AgCdHgAlTe4 [I-4, #82] by r²SCAN → ΔHf -0.4 eV atom⁻¹
LaScNi2Sn2 [P-3m1, #164] by MACE-MPA-0 (machine-learned potential) → ΔHf -0.7 eV atom⁻¹
RbSnInCl6 [P312, #149] by optB88-vdW (remark: doubtful: it includes the strain energy of another functional's geometry) → ΔHf -1.5 eV atom⁻¹
Ru2Co3 [Immm] by HSE (remark: doubtful: it includes the strain energy of another functional's geometry) → ΔHf 0.0 eV atom⁻¹
HfZrTaTe4Se2 [Cm, #8] by DFT-LDA (remark: doubtful: it includes the strain energy of another functional's geometry) → ΔHf -0.8 eV atom⁻¹
PtTe [P6_3/mmc, #194] by r²SCAN → ΔHf -0.2 eV atom⁻¹
SrSnS2 [P21/m] by PBEsol+D3(BJ) (remark: doubtful: it includes the strain energy of another functional's geometry) → ΔHf -1.6 eV atom⁻¹
ordered Sn0.75Ge0.25C [P-43m, #215] by GGA-PBEsol → ΔHf 0.7 eV atom⁻¹